Calculated properties

* TiSi2 (Fddd), free-standing 1.98 nm thick (111) film, with a the shortest axis and c the longest, 32 atomic layers, both faces Si-terminated and cut 0.28 Å above the next Si layer: RPBE on rescaled r2SCAN geometries (remark: this method missed its lab check on elements' work functions; partly reconstructed from the ideal cut) work function 4.88 eV
* dimer-reconstructed Si(100)-(2×1) surface with each dimer atom capped by one H, etch step (*Si)2(*SiH)SiH + F(g) → (*Si)2(*SiH)Si• + HF(g) (F• taking H), 1.18 nm² cell: RPBE//r2SCAN+rVV10 (remark: not checked against measurements) net reaction energy including product desorption, relative to the separated reactants -2.61 eV, energy of reaction from the isolated reactants to the adsorbed products, without desorption -2.60 eV, energy to desorb the gaseous product -0.01 eV
* dissociation of adsorbed N(CH3)2 into CH3NCH2* and H* on Al-terminated Al3Ta(110): r2SCAN+rVV10//rev-vdW-DF2 (remark: not checked against measurements) reaction energy relative to isolated adsorbed species, without coadsorbate interactions 1.06 eV
* SiO2/Si0.75Ge0.25(001) stack with the Si0.75Ge0.25 coherently strained to silicon, mean line of the regular Si atoms inside the amorphous SiO2 in a stack: PBEsol on HSE06 geometries (remark: one small model of the interface; the alloy is an ordered stand-in; the frozen core made Si's shifts 12% too large in test molecules) σ of the initial-state Si 2p core-level shifts over atoms 0.22 eV
* RuAl (ruthenium aluminide) (No. 221), Mn diffusion by exchange with a vacancy, on Ru's site, paired with a vacancy of Ru: optB86b-vdW on r2SCAN geometries (remark: the same calculation in r2SCAN missed its lab check; an upper bound) activation energy of diffusion at a fixed vacancy concentration 2.15 eV
* Cl_O in amorphous In-Zn oxide (In:Zn = 1:3), at an O site originally bonded to Zn at 1.92 Å, Zn at 2.15 Å, In at 2.17 Å, In at 2.43 Å: HISS (remark: a learned potential made the glass; not checked against measurements; one site in one model) reaction energy for filling the oxygen vacancy with ½Cl2 (charge state 0 → +1, Fermi level at the CBM, negative if favorable) -1.72 eV, reaction energy for filling the oxygen vacancy with ½Cl2 (charge state +2 → +1, Fermi level at the CBM, negative if favorable) -2.16 eV
* a free-standing (100) film of 2 cation layers cut from polar orthorhombic (Pca21) ZrO2, polar axis c, with 2 H2O taken up on each face per 26 Å² cell: HSE06 on r2SCAN+rVV10 geometries (remark: the same calculation in r2SCAN+rVV10 missed its lab check) specific surface energy (mean of both faces, relative to the crystal and free H2O at 0 K) -0.01 J m⁻²
* amorphous HfO2 with 6.7 OH per nm², reaction O-[C4H12NSi]* + HfCpCl3 → O-Hf(C5H5)Cl2* + [C4H12NSi]Cl (HfCpCl3 = trichloro(cyclopentadienyl)hafnium) at a full inhibitor layer of bis(dimethylamino)dimethylsilane (bound by SiMe2(NMe2)2 + H* → SiC4H12N* + C2H7N; 1.7 per nm²), less one molecule per cell,, 1.19 nm² cell: HSE06-D3(BJ)//r2SCAN+rVV10 (remark: not checked against measurements; one patch of a glass that a learned potential made) E_TS relative to the separated reactants 0.99 eV, surface reaction barrier starting from the adsorbed state 2.63 eV, ΔE, separated reactants → adsorbed products -0.73 eV, energy of the separated products relative to the separated reactants 0.26 eV